Crystal & Symmetry & System & Functional & Distance from the Sn atom to its nearest neighbour, S (charge +4) [Å] & Displacement of the Sn atom from the lattice site (charge +4) [Å] & Distance from the Sn atom to its nearest neighbour, Zn (charge -2) [Å] & Displacement of the Sn atom from the lattice site (charge -2) [Å] \\
\hline
ordered ZnSe0.25S0.75 & P-43m & Sn replacing Se (SnSe), ordered phase of the alloy & r2SCAN & 2.53 & 1.74 & 2.43 & 0.01 \\